Formula  Case  Theory  Remark  Result
amorphous In-Ga-Zn-O (In:Ga:Zn = 1:3:6)  Zn atom (bonded to 5 O at 1.97 to 2.43 Å), sample 4, generated by quenching, no defect introduced  LAK on r²SCAN geometries  such values missed their lab check; a learned potential made the glass  ⁶⁷Zn NQCC (C_Q) 19.6 MHz
a-Ga-Zn-O (cation ratio Ga:Zn = 1:2)  Zn atom (bonded to 4 O; 3.70 Å from the defect) at an O vacancy (charge 0; the missing O was bonded to 2 Ga and 2 Zn; nearest metals Ga at 1.6 Å, Ga at 1.7 Å, Zn at 2.6 Å, Zn at 2.8 Å and Zn at 3.3 Å)  HSE06 on r²SCAN geometries  such values missed their lab check; a learned potential made the glass; includes a lasting rearrangement of the glass  ⁶⁷Zn NQCC (C_Q) 22.9 MHz
amorphous In-Ga-Zn-O (In:Ga:Zn = 1:1:2)  Zn atom (bonded to 5 O at 2.01 to 2.18 Å), sample 3, generated by quenching, no defect introduced  DFT-r2SCAN  such values missed their lab check; a learned potential made the glass  ⁶⁷Zn NQCC (C_Q) 15.2 MHz; EFG asymmetry parameter η 0.16
amorphous In-Ga-Zn oxide (In:Ga:Zn = 1:3:2)  Zn atom (bonded to 3 O at 1.88 to 1.92 Å), defect-free, quenched sample 3  LAK on r²SCAN geometries  such values missed their lab check; a learned potential made the glass  ⁶⁷Zn NQCC (C_Q) 52.9 MHz
am-InGaZnO4  Zn atom (bonded to 5 O; 3.91 Å from the defect) at an O vacancy holding one H (charge +1; as H on metal; the missing O was bonded to 2 In and 1 Ga; nearest metals Ga at 1.8 Å, In at 2.2 Å, In at 3.0 Å, Ga at 3.7 Å and Ga at 3.7 Å)  LAK on r²SCAN geometries  such values missed their lab check; a learned potential made the glass  ⁶⁷Zn NQCC (C_Q) 15.3 MHz
a-Ga-Zn-O (cation ratio Ga:Zn = 1:5)  Zn atom (bonded to 4 O; 3.99 Å from the defect) at an O vacancy holding two H (charge 0; as two H on metals; the missing O was bonded to 2 Ga and 1 Zn; nearest metals Ga at 1.7 Å, Zn at 1.9 Å, Ga at 2.9 Å, Zn at 3.4 Å and Zn at 3.6 Å)  DFT-r2SCAN  such values missed their lab check; a learned potential made the glass; includes a lasting rearrangement of the glass  ⁶⁷Zn NQCC (C_Q) 26.5 MHz; EFG asymmetry parameter η 0.47
amorphous In-Ga-Zn-O (In:Ga:Zn = 1:4:1)  Zn atom (bonded to 5 O; 2.45 Å from the defect) at interstitial H (charge +1; as a hydroxyl; nearest metals Ga at 2.3 Å, Zn at 2.5 Å, Ga at 2.5 Å, Ga at 2.5 Å and Zn at 2.8 Å)  LAK on r²SCAN geometries  such values missed their lab check; a learned potential made the glass  ⁶⁷Zn NQCC (C_Q) 9.2 MHz
amorphous In-Ga-Zn oxide (In:Ga:Zn = 4:2:3)  Zn atom (bonded to 4 O; 2.54 Å from the defect) at interstitial H (charge -1; as a hydroxyl; nearest metals Zn at 2.3 Å, Zn at 2.3 Å, Zn at 2.5 Å, In at 2.7 Å and In at 3.1 Å)  HSE06 on r²SCAN geometries  such values missed their lab check; a learned potential made the glass; it may ionize in a larger cell; metals trap two of the electrons, and in HSE06 such forms are almost never as stable as charge +1; the sign means little, as η is near 1  ⁶⁷Zn NQCC (C_Q) -27.1 MHz
amorphous In-Zn oxide (In:Zn = 1:3)  Zn atom (bonded to 4 O at 1.89 to 2.03 Å), defect-free, quenched sample 4  LAK on r²SCAN geometries  such values missed their lab check; a learned potential made the glass  ⁶⁷Zn NQCC (C_Q) -18.4 MHz
amorphous In-Ga-Zn-O (In:Ga:Zn = 1:1:4)  Zn atom (neighbours O at 1.94, 1.97 and 2.03 Å; H at 1.67 Å; nearest metal Zn at 2.78 Å; 1.67 Å from the defect) at an O vacancy holding two H (charge +2; as one H on metal and a hydroxyl; the missing O was bonded to 4 Zn; nearest metals Zn at 2.0 Å, Zn at 2.3 Å, Zn at 2.3 Å, Zn at 2.3 Å and Zn at 3.5 Å)  HSE06 on r²SCAN geometries  such values missed their lab check; a learned potential made the glass; the sign means little, as η is near 1  ⁶⁷Zn NQCC (C_Q) 15.9 MHz; EFG asymmetry parameter η 0.93
amorphous In-Ga-Zn-O (In:Ga:Zn = 1:2:1)  Zn atom (bonded to 4 O at 1.87 to 2.26 Å), sample 4, generated by quenching, no defect introduced  DFT-r2SCAN  such values missed their lab check; a learned potential made the glass  ⁶⁷Zn NQCC (C_Q) 39.6 MHz; EFG asymmetry parameter η 0.69
a-Ga-Zn-O (cation ratio Ga:Zn = 1:1)  Zn atom (bonded to 4 O; 3.77 Å from the defect) at interstitial H (charge -1; as H on metal; nearest metals Zn at 1.6 Å, Zn at 1.9 Å, Ga at 2.2 Å, Ga at 3.0 Å and Ga at 3.1 Å)  HSE06 on r²SCAN geometries  such values missed their lab check; a learned potential made the glass; usually not the lowest form at this charge  ⁶⁷Zn NQCC (C_Q) -24.6 MHz
amorphous In-Ga-Zn oxide (In:Ga:Zn = 2:1:3)  Zn atom (bonded to 4 O; 4.00 Å from the defect) at interstitial H (charge -1; as H on metal; nearest metals In at 1.7 Å, Ga at 2.6 Å, Zn at 2.7 Å, Ga at 2.8 Å and Zn at 3.1 Å)  HSE06 on r²SCAN geometries  such values missed their lab check; a learned potential made the glass; usually not the lowest form at this charge; includes a lasting rearrangement of the glass  ⁶⁷Zn NQCC (C_Q) 6.8 MHz
amorphous In-Ga-Zn-O (In:Ga:Zn = 2:2:1)  Zn atom (bonded to 4 O; 2.41 Å from the defect) at interstitial H (charge -1; as a hydroxyl; nearest metals Zn at 2.4 Å, Ga at 2.5 Å, In at 2.5 Å, In at 3.0 Å and Ga at 3.2 Å)  LAK on r²SCAN geometries  such values missed their lab check; a learned potential made the glass; it may ionize in a larger cell; metals trap two of the electrons, and in HSE06 such forms are almost never as stable as charge +1  ⁶⁷Zn NQCC (C_Q) -23.6 MHz
amorphous In-Ga-Zn oxide (In:Ga:Zn = 2:1:2)  Zn atom (bonded to 4 O; 3.92 Å from the defect) at interstitial H (charge -1; as H on metal; nearest metals In at 1.9 Å, In at 2.0 Å, Zn at 3.1 Å, Zn at 3.2 Å and In at 3.3 Å)  LAK on r²SCAN geometries  such values missed their lab check; a learned potential made the glass; the structure isn't a minimum in HSE06; usually not the lowest form at this charge  ⁶⁷Zn NQCC (C_Q) 28.1 MHz
a-In-Zn-O (cation ratio In:Zn = 1:5)  Zn atom (bonded to 4 O; 2.55 Å from the defect) at interstitial H (charge +1; as a hydroxyl; nearest metals Zn at 2.5 Å, Zn at 2.5 Å, Zn at 2.5 Å, Zn at 2.6 Å and Zn at 2.7 Å)  LAK on r²SCAN geometries  such values missed their lab check; a learned potential made the glass  ⁶⁷Zn NQCC (C_Q) 28.3 MHz
amorphous In-Ga-Zn-O (In:Ga:Zn = 3:1:1)  Zn atom (bonded to 5 O; 3.92 Å from the defect) at an O vacancy holding two H (charge 0; as two H on metals; the missing O was bonded to 3 In; nearest metals In at 2.0 Å, In at 2.2 Å, In at 2.5 Å, Zn at 2.6 Å and In at 3.6 Å)  HSE06 on r²SCAN geometries  such values missed their lab check; a learned potential made the glass  ⁶⁷Zn NQCC (C_Q) 26.7 MHz
amorphous In-Ga-Zn-O (In:Ga:Zn = 3:1:2)  Zn atom (bonded to 4 O; 3.87 Å from the defect) at an O vacancy holding two H (charge +2; as one H on metal and a hydroxyl; the missing O was bonded to 2 In, 1 Ga and 1 Zn; nearest metals In at 2.0 Å, In at 2.2 Å, Ga at 2.2 Å, Zn at 2.9 Å and Ga at 3.4 Å)  HSE06 on r²SCAN geometries  such values missed their lab check; a learned potential made the glass; the sign means little, as η is near 1  ⁶⁷Zn NQCC (C_Q) -26.4 MHz
a-In-Zn-O (cation ratio In:Zn = 1:2)  Zn atom (bonded to 4 O; 3.30 Å from the defect) at interstitial H (charge -1; as a hydroxyl; nearest metals Zn at 2.5 Å, Zn at 2.5 Å, In at 2.5 Å, Zn at 2.6 Å and Zn at 2.8 Å)  DFT-r2SCAN  such values missed their lab check; a learned potential made the glass; metals trap two of the electrons, and in HSE06 such forms are almost never as stable as charge +1  ⁶⁷Zn NQCC (C_Q) -7.5 MHz; EFG asymmetry parameter η 0.45
amorphous In-Ga-Zn-O (In:Ga:Zn = 2:1:1)  Zn atom (bonded to 4 O; 3.13 Å from the defect) at an O vacancy holding two H (charge +2; as one H on metal and a hydroxyl; the missing O was bonded to 2 Ga and 1 Zn; nearest metals Ga at 1.8 Å, Ga at 1.9 Å, Zn at 2.1 Å, Ga at 2.5 Å and Ga at 3.7 Å)  DFT-r2SCAN  such values missed their lab check; a learned potential made the glass  ⁶⁷Zn NQCC (C_Q) -28.2 MHz; EFG asymmetry parameter η 0.81
a-In-Zn-O (cation ratio In:Zn = 1:1)  Zn atom (bonded to 4 O; 2.80 Å from the defect) at interstitial H (charge -1; as a hydroxyl; nearest metals Zn at 2.5 Å, In at 2.6 Å, In at 2.7 Å, Zn at 2.8 Å and In at 2.8 Å)  DFT-r2SCAN  such values missed their lab check; a learned potential made the glass; it may ionize in a larger cell; metals trap two of the electrons, and in HSE06 such forms are almost never as stable as charge +1; includes a lasting rearrangement of the glass  ⁶⁷Zn NQCC (C_Q) 30.7 MHz; EFG asymmetry parameter η 0.24
amorphous In-Ga-Zn-O (In:Ga:Zn = 5:1:6)  Zn atom (bonded to 4 O; 3.44 Å from the defect) at an O vacancy holding one H (charge -1; as H on metal; the missing O was bonded to 2 In and 2 Zn; nearest metals In at 1.6 Å, In at 1.9 Å, In at 2.5 Å, Zn at 2.5 Å and Zn at 2.8 Å)  LAK on r²SCAN geometries  such values missed their lab check; a learned potential made the glass; it may ionize in a larger cell; metals trap two of the electrons, and in HSE06 such forms are almost never as stable as charge +1; includes a lasting rearrangement of the glass; the sign means little, as η is near 1  ⁶⁷Zn NQCC (C_Q) 14.7 MHz
a-In-Zn-O (cation ratio In:Zn = 5:1)  Zn atom (bonded to 4 O at 1.88 to 2.14 Å), sample 2, generated by quenching, no defect introduced  HSE06 on r²SCAN geometries  such values missed their lab check; a learned potential made the glass; the sign means little, as η is near 1  ⁶⁷Zn NQCC (C_Q) -24.1 MHz